First-principles data

formula & space group & system & method & remark & result \\
\hline
CHf3Ta & Pm-3m, cubic & - & GGA-PBEsol & - & computed E_gap 0.00 eV \\
Sn2F3I & Cmcm & - & r²SCAN & without LO-TO splitting & top zone-centre optical mode 386 cm^-1 \\
VSe2 & R-3m & on the lattice of TaSe2 & HSE06+D3(BJ) & - & lowest zone-center optical phonon frequency (negative if imaginary) 137.9 cm^-1 \\
ordered Zn0.4Cd0.6S0.6Te0.4 & C2, monoclinic & - & GGA-PBEsol & - & electron effective mass m* 0.10 mₑ \\
ordered CrSe1.5S0.5 & Cm, monoclinic & - & rVV10 & doubtful & computed E_gap 0.37 eV \\
In3NaP2Te2 & P-4m2, tetragonal & - & HISS+SOC & - & volume per atom 30.8 Å³ per atom \\
NaSTl & P3m1, trigonal & - & LDA & - & volume per atom 24.6 Å³ per atom \\
Heusler Co2FeIn & - & - & v2-sregTM & - & magnetization M 1.28 μB/atom \\
ordered SnGe1.5Si0.5N4 & R3m, rhombohedral & ε_[0001] = +0.75%, uniaxial & optB88-vdW & - & computed smallest direct gap 1.447 eV \\
CuPbSb & P213, cubic & - & mBEEF & - & DOS near EF (about ±0.4 eV) 0.508 states/eV per atom \\
Ti3AuRh2 & P4/mmm & - & GGA-PBEsol & - & lowest zone-center optical phonon frequency (negative if imaginary) 65.71 cm^-1 \\
GeMg2PbSb4 & I-4, tetragonal & - & MACE-MPA-0 (machine-learned potential) & - & K0 41 GPa \\
BMg3N3 & P4/mmm, tetragonal & at p = 10 GPa & B1WC & - & computed E_gap 1.24 eV \\
MgLu2GeO6 & R3 & - & r²SCAN & - & lowest zone-center optical phonon frequency (negative if imaginary) 124.7 cm^-1; average high-frequency dielectric constant 3.849; orientationally averaged refractive index in the long-wavelength limit 1.962; birefringence n∥ − n⊥ relative to the optic axis -0.043 \\
HgTi & Pmma, orthorhombic & constrained to the TiAu lattice & optB86b-vdW & - & DOS near EF (about ±0.2 eV) 1.207 states/eV per atom; average band velocity magnitude at EF 2.178 10⁵ m/s \\
Al3GaC2O2 & Fmm2 & +1.6% uniaxial strain along [010], other dimensions held & HSE & - & computed smallest direct gap 2.250 eV; total energy per atom referenced to zero strain 2.624 meV per atom; uniaxial stress σ (positive in tension) 4.538 GPa \\